Computed values

Calculations on Mo on Zr's site in monoclinic ZrO2 (P21/c) (charge +1, spin 1/2, about C1 symmetry, nucleus: Zr with 7 O at 2.03 to 2.28 Å, 3.32 Å from the atom with the most spin) with r²SCAN on HSE06 geometries (remark: hardly checked against measurements for such a metal; the isotropic part is numerically unsure by about 3 MHz; the isotropic part lacks core polarization; in a test radical the isotropic part was over 25% off the all-electron value) yield an isotropic ⁹¹Zr hyperfine coupling a of -4.63 MHz. Calculations on the Al_Zr–Ta_Hf center in ordered Hf0.5Zr0.5O2 (Pc) (polar orthorhombic phase, Hf and Zr in alternate (001) planes, charge +1, spin 1/2, about C1 symmetry, nucleus: Zr with 7 O at 2.04 to 2.30 Å, 3.67 Å from the atom with the most spin) with DD-PBE0 on HSE06 geometries (remark: hardly checked against measurements for such a metal; a lower, rearranged state exists; the isotropic part is numerically unsure by about 3 MHz; the isotropic part lacks core polarization) yield an isotropic ⁹¹Zr hyperfine coupling a of 2.83 MHz.